{"compound": "FeSi-type ruthenium monosilicide", "system": "arsenic substituting for silicon", "method": "r2SCAN with HSE06 band edges + a hydrogenic model with r2SCAN's band mass", "remark": "an unsure finite-size correction; spin-orbit coupling matters here, and is left out; a level near a band edge may be too shallow; this method missed its lab check", "(+/0) charge transition level above the VBM [eV]": 0.73, "(+/0) charge transition level below the CBM [eV]": 0.01}
{"compound": "HCHO–ScSi(010) adsorption system (scandium/silicon surface termination, Miller indices in the c < a < b setting)", "method": "rev-vdW-DF2", "change in zero-point energy upon adsorption [eV]": 0.03, "net Bader charge of the adsorbate [e]": -1.10, "adsorption-induced work function change at a coverage of one adsorbate per 1.16 nm² [eV]": 0.63, "highest harmonic vibrational frequency of the adsorbate [cm⁻¹]": 2673}
{"compound": "gas-phase dissociative electron attachment e⁻ + RhMe(CO)3 → Rh(CO)3⁻ + CH3", "method": "CCSD(T)//ωB97X-D3(BJ)", "remark": "not checked against measurements", "thermochemical onset at 0 K [eV]": 0.10}
{"compound": "diamond cubic silicon", "space_group": "Fd-3m", "system": "substitutional hafnium, in its lowest form at each charge", "method": "r²SCAN", "principal value of the isotropic elastic dipole tensor, P, for q = 0 (positive = expansive) [eV]": 8.9}
{"compound": "gaseous RhBr(CO)⁺", "system": "doublet, cation of: bromo(carbonyl)rhodium", "method": "ωB97X-D3(BJ)", "stockholder (Hirshfeld) charge on Rh [e]": 0.74, "stockholder (Hirshfeld) charge on Br [e]": 0.04, "q_Hirshfeld(CO) [e]": 0.22, "Hirshfeld spin population on the Rh atom": 1.02, "Hirshfeld spin population on the Br atom": -0.04, "unpaired spin population on the carbon monoxide ligand from Hirshfeld analysis": 0.02}
{"compound": "bare Ta(110)", "system": "C atom (in CH3O; bonded to 3 H and O) of reacted MeOH (split into CH3O (on Ta) and H (on Ta)), coverage 0.81 per nm²", "method": "r2SCAN ΔSCF on r2SCAN+rVV10 geometries", "remark": "other products may be lower", "C 1s BE (vs. E_F, one-point calibration to experiment) [eV]": 286.31}
{"compound": "pristine Mo(110)", "system": "C atom (in C5H5; bonded to H and 2 C, and to 2 Mo of the surface; one of 4 alike) of the adsorbed product of the step RuCp2 → Ru(C5H5)* + C5H5*, coverage 0.89 per nm²", "method": "PBEsol ΔSCF on r2SCAN+rVV10 geometries", "remark": "its lab check passed, but had no case like this; the product may have lower forms", "C 1s BE (vs. E_F, one-point calibration to experiment) [eV]": 284.39}
{"compound": "aqueous WO2(OH)-OWO2OH + F⁻ reaction (W–O cleavage, WO3 cluster model)", "system": "3 further explicit waters, etchant at 1 mol/L, a path on which the metal first binds the new group", "method": "ωB97M-V/C-PCM//B3LYP-D4", "remark": "this method missed its lab check; the change with temperature is unreliable; the metal has fewer neighbors than in many solids, so may react far more easily than its film; the metal may hold too few waters; ωB97M-V's barriers on metals are below measured ones; forms with a further bridge, which can be much lower, were left out", "common logarithm of the transition-state theory (TST) rate per bond per second in 1 molar etchant at 80 °C": 5.5}